DFT results

tetragonal CaIn3Zn (#107) / DFT (PBEsol) / density of states N(E) averaged over approximately EF ± 0.2 eV 0.227 states/eV per atom / orientationally averaged unscreened plasma frequency 4.842 eV / basal-plane Drude plasma energy ħω_p 5.592 eV / intraband plasma energy for polarisation parallel to the c axis 2.789 eV / ρ × λ (directional average) 22.03 10⁻¹⁶ Ω m² / basal-plane ρλ 16.98 10⁻¹⁶ Ω m²
tetragonal Rh3CuIn4 (#123) / MS1 / density of states N(E) averaged over approximately EF ± 0.2 eV 0.376 states/eV per atom
tetragonal HfInS (#129) / LDA+SOC / density of states N(E) averaged over approximately EF ± 0.2 eV 0.397 states/eV per atom
rhombohedral Si3Te4 (#166) / r2SCAN+rVV10 (remark: doubtful) / density of states N(E) averaged over approximately EF ± 0.2 eV 0.452 states/eV per atom
tetragonal CaMg2Ga4 (#139) / DFT (LDA) / density of states N(E) averaged over approximately EF ± 0.2 eV 0.459 states/eV per atom
monoclinic Sc2Zn3Al (#8) / hybrid DFT (HSE06) / density of states N(E) averaged over approximately EF ± 0.2 eV 0.475 states/eV per atom
monoclinic Y4CNS2 (#10) / hybrid DFT (HSE06) / density of states N(E) averaged over approximately EF ± 0.2 eV 0.192 states/eV per atom
MgAuCu2 (I4/mmm) / HISS+SOC / density of states N(E) averaged over approximately EF ± 0.2 eV 0.228 states/eV per atom / avg. Fermi velocity vF 13.93 10⁵ m/s